Computed values

When the gas-phase conversion of MoCl₄ to Mo(CH₃O)Cl₃ via protonolysis by CH₃OH with release of HCl is calculated with ωB97M-V//ωB97X-D3(BJ) (remark: this method missed its lab check on activation energies; the saddle lies below the separated products), the activation enthalpy at 298 K relative to the separated reactants on the triplet surface is -4.2 kJ mol⁻¹. When gaseous MnOBr (name: bromooxomanganese) is calculated with ωB97X-D3(BJ), the harm. freq. (mode 1/4, ascending) is 76 cm^-1, the harm. freq. (mode 2/4, ascending) is 101 cm^-1, the harm. freq. (mode 3/4, ascending) is 295 cm^-1 and the harm. freq. (mode 4/4, ascending) is 600 cm^-1. When LaAlO₃ in its perovskite form ((001) film, -2% epitaxial strain, I4/mcm structure) is calculated with GGA-PBEsol (remark: not checked against measurements), the lowest optical phonon frequency at q = 0 (20-atom cell, no non-analytic correction) is 74 cm^-1 and the highest zone-centre optical phonon frequency in the 20-atom cell without LO-TO splitting is 779 cm^-1. When interstitial N at the 1/2⟨110⟩ edge dislocation in Rh (Fm-3m) (Burgers vector 1/2⟨110⟩, line along ⟨112⟩, glide plane (111), one defect per 9.3 Å of line) is calculated with RPBE on PBEsol geometries (remark: the same calculation in r2SCAN missed its lab check in other metals), the segregation energy to the dislocation, sign chosen so that positive means attraction is 1.09 eV. When the isolated neutral Fe–Cu diatomic system (lowest electronic state found, unrestricted calculation) is calculated with scalar-relativistic PBE0 (remark: unlike r2SCAN's), the number of spin-up minus spin-down electrons with the atoms 0.5 Å apart is 3. We ran B2GP-PLYP-D3(BJ)//ωB97X-D3(BJ) on gaseous MoCl4⁻ (quartet, anion of: molybdenum tetrachloride) (remark: the doublet is spin-contaminated, so the true gap may differ much) and found that its electronic spin-state splitting E_doublet − E_quartet is 0.49 eV. When a Ga atom (bonded to 4 O at 1.83 to 1.88 Å) in amorphous InGaZnO_x (In/Ga/Zn molar ratio 10/1/1) (defect-free quenched configuration #4) is calculated with LAK on r2SCAN geometries (remark: such values missed their lab check; a learned potential made the glass), the ⁷¹Ga quadrupole coupling C_Q (eQV_zz/h) is -9.6 MHz. When the gas-phase reaction GaH3(AsH3) → GaH3 + AsH3 is calculated with r2SCAN-D4//PBE0-D3(BJ) (remark: this method missed its lab check), the BDE_298 is 43.2 kJ mol⁻¹. We ran HISS on Ca on Ga's site in wurtzite GaN (P63mc) (net spin 1 μB at charge 0 and 0 μB at charge -1) (remark: such values missed their lab check) and found that its energy released on relaxing charge state 0 from the equilibrium geometry of charge state -1 to its own is 0.69 eV, its HR factor, q = 0, starting at the q = -1 geometry is 18, its effective phonon energy ħΩ in charge state 0, along the 0/-1 configuration coordinate is 34 meV, its energy released on relaxing charge state -1 from the equilibrium geometry of charge state 0 to its own is 0.76 eV, its HR factor, q = -1, starting at the q = 0 geometry is 18 and its effective phonon energy ħΩ in charge state -1, along the 0/-1 configuration coordinate is 37 meV. We ran r²SCAN on the Si_Cu substitution at the CSL Σ5 (310)[001] symmetric tilt boundary in θ CuAl₂ (Γ = 1/0.91 atoms/nm²) (remark: not checked against measurements) and found that its solute segregation energy to the energetically preferred site from a substitutional site in bulk CuAl₂ (negative if bound) is -0.03 eV. When H at an interstitial site in Si₂N₂O (disilicon dinitride oxide) (Cmc2₁) (total magnetic moment 1 μB for q = 0 and 0 μB for q = -1) is calculated with r²SCAN (remark: one charge is never the lowest (negative U); one vibration describes it poorly; from an extrapolated curve; such barriers missed their lab check, and real ones can be far lower), the classical hole capture barrier at charge -1 from the configuration coordinate diagram is 0.18 eV. We ran LC-ωPBE-D3(BJ)/SMD//B3LYP-D4 on the aqueous cleavage of the Si-O bond of SiF3-OSiH3 (a cluster model of SiO2) by HF with H3O⁺ (3 further explicit waters, etchant at 1 mol/L, its parts already together, associative path) (remark: this method missed its lab check) and found that its reactant-complex free energy at 25 °C, referenced to the free reactants is 28.2 kJ mol⁻¹, its Gibbs free energy difference ΔG at 25 °C of transition state 1 (Si-F formation accompanied by H transfer) with respect to the sum of the isolated reactants is 42.3 kJ mol⁻¹, its ΔG(INT1, adduct) at 25 °C relative to separated reactants is 26.5 kJ mol⁻¹, its relative free energy of the second transition structure (H transfer) at 25 °C, with the sum of the isolated reactants set to zero is 38.9 kJ mol⁻¹, its Gibbs free energy of the second intermediate (adduct) relative to the separated reactants at 25 °C is 35.7 kJ mol⁻¹ and its G(TS3, Si-O breaking) − ΣG(isolated reactants) at 25 °C is 55.2 kJ mol⁻¹. When a C dangling bond (backed by three Si, a C adatom over a second-layer C) near the interface of nitrided SiO2 on the polar faces of 4H-SiC (0.5 Å into the amorphous SiO2 from interface 1, the Si face, (0001), of 4H-SiC against nitrided SiO2, total charge +1, reaction: C-H + H in a bond of the channel → bare C + H2) is calculated with r²SCAN (remark: one path at one site in one model; the bonds that change differ from those named; an end point may not be fully relaxed; more than one step, with one saddle converged; the path dips below its end; the same calculation in HSE06 missed its lab check), the activation energy for the reverse reaction, E_a,r is 1.27 eV. We ran DD-RSH-CAM on Co at an interstitial site in 4H-silicon carbide and found that its nearest-neighbour Co–C distance, charge state +2 is 2.06 Å, its nearest-neighbour Co–Si distance, charge state +1 is 2.13 Å and its nearest-neighbour Co–C distance, charge state -1 is 1.99 Å. When the oxidation of the Si–Sn bond in the SiGeSn cluster model SiF₃-SnH₃ by H₂O₂ in aqueous solution (3 additional explicit water molecules, 1 M etchant, stepwise oxidation) is calculated with r2SCAN-D4/SMD//B3LYP-D4 (remark: this method missed its lab check), the Δ‡G at 25 °C (greatest increase from the reactants or any preceding local minimum) is 57.3 kJ mol⁻¹ and the lg(k/s⁻¹) per bond from Eyring theory at 25 °C and c(etchant) = 1 mol/L is 2.8. When interstitial H (charge +1; 4.6 Å into the amorphous HfO2 from the interface; nearest its centre are H at 0.0 Å, O at 1.0 Å and O at 2.1 Å) in a stack of a-HfO₂/a-SiO₂ stack is calculated with PBEsol on HSE06 geometries (remark: atoms' shifts narrowly missed their lab check; one small model of the interface), the defect-induced initial-state O 1s core-level shift for one atom 3.3 Å from the defect center is 0.19 eV, the defect-induced initial-state O 1s core-level shift for one atom 3.4 Å from the defect center is 0.08 eV and the defect-induced initial-state O 1s core-level shift for one atom 3.5 Å from the defect center is 0.32 eV. When SiCl₂ adsorption on Si-terminated MnP-type RhSi(011), axes ordered b < a < c is calculated with detailed balance with unit sticking on r2SCAN+rVV10//rev-vdW-DF2 (remark: the same calculation in rev-vdW-DF2 missed its lab check on binding energies), the base-10 logarithm of the desorption rate constant in s⁻¹ at 200 °C is -15.2, the base-10 logarithm of the desorption rate constant in s⁻¹ at 300 °C is -9.6 and the base-10 logarithm of the desorption rate constant in s⁻¹ at 400 °C is -5.7. We ran HSE06-D3(BJ)//r2SCAN+rVV10 on the reaction RuO3(OH)* + H2 → RuHO2(OH)2* on Cu2O(100) with 5.6 bridging OH per nm² (a model of copper's native oxide), carrying the product of O-H* + RuO4 → O-RuO3(OH)* (cell footprint 1.43 nm²) (remark: not checked against measurements; its electronic state is in doubt; the precursor's own reaction is doubtful) and found that its ΔE, separated reactants → adsorbed products is -0.27 eV. We ran r2SCAN+rVV10//rev-vdW-DF2 on SiF adsorbed on Mo(110) with an O precoverage of 10.7 nm⁻² (1.12 nm² of surface per periodic cell) (remark: the same calculation in rev-vdW-DF2 missed its lab check on clean surfaces; the layer has a lower arrangement that the search missed) and found that its formation energy E_f with respect to gaseous HF, SiH₄ and H₂ is -2.14 eV and its shift in adsorption energy vs. the clean surface (positive if weaker) is 0.69 eV. When dicarbonyl(cyclopentadienyl)(ethyl)ruthenium adsorbed on a full inhibitor layer of (dimethylamino)trimethylsilane (bound by SiMe3(NMe2) + H* → SiC3H9* + C2H7N; 2.8 per nm²) on amorphous SiO₂ with 4.1 OH/nm² (cell footprint 1.45 nm²) is calculated with transition-state theory on HSE06-D3(BJ)//r2SCAN+rVV10 (remark: not checked against measurements; one patch of a glass that a learned potential made; the slab has a lower form; with estimated vibrations), the log10 of the first-order rate constant for molecular desorption in s⁻¹ at 150 °C is 11.9. We ran r²SCAN on a Si dangling bond (backed by three O) with B in place of the Si near the interface of SiO2 on Si(001) (in the amorphous SiO₂, 3.1 Å away from interface 1) (remark: one site in one model; shallow levels aren't counted) and found that its stable charge state throughout the Si band gap is 0.00 e. When wz-AlN:Zn,Si with 25% Zn and 25% Si as percentages of all cation sites (stress-free, Al₂₄Zn₁₂Si₁₂N₄₈ SQS supercell, one configuration) is calculated with HSE, the open-circuit longitudinal sound velocity along the c axis is 10.00 km s⁻¹. When a vacancy in cubic diamond (carbon) (total magnetic moment 3 μB for q = -1 and 2 μB for q = -2) is calculated with DD-r2SCAN (remark: from an extrapolated curve; such barriers missed their lab check, and real ones can be far lower), the classical e⁻ capture barrier (CCD curve crossing, q_initial = -1) is 0.58 eV. We ran ωB97M-V//ωB97X-D3(BJ) on the reaction ClF₄(g) + e⁻ → ClF₃(g) + F⁻(g) (remark: not checked against measurements) and found that its thermochemical onset at 0 K is -2.81 eV.